Simulation summary

When HI_ads → H_ads + I_ads on the (0001) surface of ruthenium is calculated with r²SCAN+rVV10//rev-vdW-DF2 (remark: the same calculation in rev-vdW-DF2 missed its lab check; the path may rise further; only an estimate, as no saddle converged; the top lies below the separated reactants or products), the activation barrier relative to the adsorbed reactant is -0.01 eV and the transition-state level on the energy profile, with the gas-phase reactant as zero is -0.90 eV.

We ran transition-state theory on rev-vdW-DF2//r²SCAN+rVV10 on the reaction Ge2H6(g) + H* → GeH3* + GeH4(g) (exchange with a surface group; the molecule's Ge atom gives one of its own H atoms to the leaving group, and takes the surface's) at a surface Si atom on H-passivated Si(001)-(2×1) with +3.0% biaxial in-plane strain (lateral cell area of 2.51 nm²) (remark: not checked against measurements) and found that its log10 of the reaction rate per free site in s⁻¹ from the gas at 1 Torr and 400 °C is -5.4, its log10 of the reaction rate per free site in s⁻¹ from the gas at 1 Torr and 600 °C is -3.4, its log10 of the reaction rate per free site in s⁻¹ from the gas at 1 Torr and 800 °C is -2.0, its log10 of the reaction rate per free site in s⁻¹ from the gas at 1 Torr and 1000 °C is -1.1, its log10 k (s⁻¹) for barrier crossing from the adsorbed state, 400 °C is 2.9 and its log10 k (s⁻¹) for barrier crossing from the adsorbed state, 600 °C is 5.4.

We ran r²SCAN on r²SCAN+rVV10 geometries on intact adsorbed MoO2Cl2 on bare a-InGaZnO<sub>4</sub> (surface coverage 0.86 nm⁻²) (remark: one small patch, and a learned potential made the glass; partly dissociated, with a bond stretched by over 18%; at best metastable, as a reacted form is lower) and found that its adsorbate-induced vacuum level shift relative to the adsorbate-free surface is 0.07 eV.

We ran HSE06 ΔSCF on r²SCAN geometries on a vacancy on the O sublattice next to substitutional C on the O site in monoclinic HfO<sub>2</sub> (charge -2, on the O site with 4 Hf at 2.14 to 2.25 Å, atom: O with 3 Hf at 1.99 to 2.16 Å, 2.6 Å from the defect) (remark: such values missed their lab check) and found that its O 1s BE shift referenced to the same crystallographic site in the pristine host is -0.84 eV and its O 1s binding energy minus its site-averaged value in the defect-free lattice is -1.10 eV.